| crystal | space group | system | functional | remark | result |
|---|---|---|---|---|---|
| sulvanite-type Cu₃VTe₄ | - | - | DFT (r2SCAN) | - | powder SHG coefficient 26.0 pm/V; maximum SHG coefficient d for parallel pump and harmonic polarizations 35.5 pm/V; RI 3.266; Miller's delta 0.029 pm/V |
| MgCdS₂ | R3̄m | T/K = 300 | DFT (r2SCAN) | - | median phonon mean free path for heat conduction 5.0 nm; median v_g (heat carriers) 2.7 km/s; median relaxation time of heat-carrying phonons 2.7 ps |
| La₂YInO₆ | P2₁/c | T/K = 300 | DFT (r2SCAN) | - | lattice thermal conductivity (κ_l) along [100] 2.7 W m⁻¹ K⁻¹; κ_L,b 2.8 W m⁻¹ K⁻¹; lattice thermal conductivity κ_l in the c direction 2.6 W m⁻¹ K⁻¹ |
| Ba3Zr2S7 | P42/mnm | at 300 K | r²SCAN+rVV10 | - | phonon frequency below which 50% of the heat is carried for a grain size of 100 nm 116 cm-1; phonon frequency below which 90% of the heat is carried for a grain size of 100 nm 218 cm-1 |
| OsSbS | P2₁/c | - | DFT (r2SCAN) | - | Os-projected mean phonon frequency 162 cm-1; Sb-projected mean phonon frequency 168 cm-1; S-projected mean phonon frequency 341 cm-1 |
| MgTi₂O₄ | I4₁/a | - | r²SCAN+U | - | mean on-site force constant Φ_ii of Mg 180 N/m; mean on-site force constant Φ_ii of Ti 284 N/m; mean on-site force constant Φ_ii of O 200 N/m |
| SmVO₄ | I4₁/amd | T/K = 600 | DFT (r2SCAN) | - | lattice component of thermal conductivity (κ_l) 4.4 W m⁻¹ K⁻¹; κ_L (isotopically pure) 4.4 W m⁻¹ K⁻¹; polycrystalline lattice thermal conductivity (100 nm grain size) 3.5 W m⁻¹ K⁻¹; phononic thermal diffusivity 1.6 mm²/s; ρc_v 2.69 MJ/(m³ K); heat-capacity-weighted mean anharmonic linewidth relative to frequency (%) 4.1 |
| SrRhRuO₆ | P312 | - | PBEsol+U | - | static dielectric constant 27.0 |
| Hf₂C | Fd3̄m | - | PBEsol + SOC | - | T_c (μ* = 0.10) 0.00 K; T_c (μ* = 0.16) 0.00 K |
| Sr₄AsPBr₂ | P2/m | T/K = 300 | r²SCAN+rVV10 | - | lattice component of thermal conductivity (κ_l) 2.0 W m⁻¹ K⁻¹; κ_L (isotopically pure) 2.0 W m⁻¹ K⁻¹; polycrystalline lattice thermal conductivity (100 nm grain size) 1.6 W m⁻¹ K⁻¹; phononic thermal diffusivity 1.6 mm²/s; ρc_v 1.25 MJ/(m³ K); heat-capacity-weighted mean anharmonic linewidth relative to frequency (%) 1.9 |
| NaYSiS₄ | P2₁ | - | DFT (r2SCAN) | - | rms vibrational amplitude of sodium along a single axis at T = 0 K 0.089 Å; rms vibrational amplitude of yttrium along a single axis at T = 0 K 0.043 Å; rms vibrational amplitude of silicon along a single axis at T = 0 K 0.050 Å; rms vibrational amplitude of sulfur along a single axis at T = 0 K 0.056 Å |
| ScInS₂ | R3m | - | r²SCAN + SOC | The undoped crystal's own electrons and holes change the coefficient by 10 μV/K or more up to 10¹⁸ per cm³ at 600 K and up to 10¹⁹ at 900 K, and the second set's often at heavier doping and lower temperature too. Those values hang on the gap, and on giving electrons and holes the same relaxation time. r2SCAN usually makes a gap too narrow. HSE06 gives these bands a gap of 0.88 eV | S_undoped(300 K) with DOS scattering 644 μV K⁻¹; S_undoped(600 K) with DOS scattering 373 μV K⁻¹; S_undoped(900 K) with DOS scattering 279 μV K⁻¹ |
| pyrochlore Y₂Ge₂O₇ | - | T/K = 300 | DFT (r2SCAN) | - | frequency below which phonons contribute 50% of κ_L 72 cm-1; frequency below which phonons contribute 90% of κ_L 241 cm-1 |
| Zn₂In₂S₅ | R3m | - | HSE06 + SOC | - | thermopower S (undoped, T = 600 K) -426 μV K⁻¹; thermopower S (undoped, T = 900 K) -270 μV K⁻¹ |
| Ba₂VN₃ | Cmce | - | DFT (r2SCAN) | - | high-frequency dielectric constant 6.43; lattice contribution to the static dielectric constant 14.9; RI 2.54; birefringence magnitude 0.134; normal-incidence reflectance below the band gap 0.189; electronic polarizability volume 17.0 Å³ per formula unit |
| tetragonal double perovskite Cs₂AgAuCl₆ | - | - | r²SCAN+rVV10 | - | shortest Au–Cl distance 2.34 Å; shortest Ag–Cl distance 2.40 Å; shortest Cs–Cl distance 3.62 Å |
| Tl₃VSe₄ | I4̄3m | - | r²SCAN and r²SCAN+rVV10 | - | high-frequency dielectric constant 8.59; lattice contribution to the static dielectric constant 12.0; RI 2.93; birefringence magnitude 0.000; normal-incidence reflectance below the band gap 0.241; electronic polarizability volume 39.5 Å³ per formula unit |
| calcite-type InBO₃ | - | - | DFT (r2SCAN) | - | mean on-site force constant Φ_ii of In 262 N/m; mean on-site force constant Φ_ii of B 621 N/m; mean on-site force constant Φ_ii of O 337 N/m |
| Ag₂InAlTe₄ | I4̄ | - | DFT (r2SCAN) | - | (∂E_g/∂T)_V at 300 K -0.18 meV/K; constant-volume zero-point band-gap renormalisation -29 meV; fixed-lattice el-ph ΔE_g(300 K) including ZPR -67 meV |
| SrZnOS | P6₃mc | - | DFT (r2SCAN) | - | ν of the strongest IR band 214 cm-1; highest infrared intensity among the vibrational modes 628 km/mol; total infrared absorption intensity 1817 km/mol; highest polar LO phonon frequency 617 cm-1 |
| δ′-SrSiO₃ | - | - | DFT (r2SCAN) | - | u_rms(Sr) along a at 298 K 0.077 Å; b-axis RMS displacement of Sr at 298 K 0.093 Å; rms vibrational amplitude of strontium in the c direction at 298 K 0.081 Å; u_rms(Si) along a at 298 K 0.070 Å; b-axis RMS displacement of Si at 298 K 0.073 Å; rms vibrational amplitude of silicon in the c direction at 298 K 0.070 Å |
| CuMgScSe₃ | Cmcm | - | DFT (r2SCAN) | - | rms vibrational amplitude of copper along a single axis at T = 0 K 0.052 Å; rms vibrational amplitude of magnesium along a single axis at T = 0 K 0.075 Å; rms vibrational amplitude of scandium along a single axis at T = 0 K 0.051 Å; rms vibrational amplitude of selenium along a single axis at T = 0 K 0.044 Å |
| GaVO₄ | I4̄ | electrons | r²SCAN + SOC | - | S (900 K, doping 1e+18 cm⁻³) -739 μV K⁻¹; S (900 K, doping 1e+19 cm⁻³) -541 μV K⁻¹; S (900 K, doping 1e+20 cm⁻³) -344 μV K⁻¹; S (900 K, doping 1e+21 cm⁻³) -159 μV K⁻¹ |
| defect chalcopyrite CdGa₂Te₄ | - | - | HSE06 + SOC | - | a-axis Seebeck coefficient α_a (undoped, T = 900 K) -350 μV K⁻¹; thermopower S (undoped, c direction, 900 K) -208 μV K⁻¹ |
| La₂Bi | I4/mmm | - | r²SCAN+rVV10 | - | rate of change of the top mode's frequency with pressure 5.1 cm-1/GPa; Grueneisen coefficient of the highest-lying vibrational mode 2.20; lowest Grüneisen parameter among modes from 50 cm-1 upward -0.3; K_0 49 GPa |
| CsCuO | Cmcm | T/K = 300 | r²SCAN+rVV10 | - | median phonon group velocity (heat-carrying modes, minimum-κ direction) 1.1 km/s; median relaxation time τ of the heat carriers in the most thermally resistive direction 14 ps |
| Rb₂S₂ | P6̄2m | - | r²SCAN and r²SCAN+rVV10 | - | ordinary refractive index 1.667; refractive index for light polarized along the c axis 1.836 |
| CsHg₅Cl₁₁ | C2/m | - | r²SCAN+rVV10 | - | mean on-site force constant Φ_ii of Cs 34 N/m; mean on-site force constant Φ_ii of Hg 137 N/m; mean on-site force constant Φ_ii of Cl 74 N/m |
| S | P3₂21 | - | r²SCAN+rVV10 | - | mean on-site force constant Φ_ii of S 150 N/m |
| AuI | P4₂/ncm | holes | r²SCAN + SOC | - | S (600 K, doping 1e+18 cm⁻³) 509 μV K⁻¹; S (600 K, doping 1e+19 cm⁻³) 314 μV K⁻¹; S (600 K, doping 1e+20 cm⁻³) 148 μV K⁻¹; S (600 K, doping 1e+21 cm⁻³) 91 μV K⁻¹ |
| double perovskite LiLa₂SbO₆ | - | - | hybrid DFT (HSE06) | - | high-frequency dielectric constant 3.93; RI 1.98; birefringence magnitude 0.033; normal-incidence reflectance below the band gap 0.109; electronic polarizability volume 15.2 Å³ per formula unit |
| Bi₂AsS₂ | C2/m | T/K = 600 | r²SCAN+rVV10 | - | cubic-to-harmonic force ratio in percent at classical thermal displacements 26; percentage share of four-phonon interactions in the scattering of heat-conducting phonons 20; Wigner coherence term as a percentage of total κ_L 15 |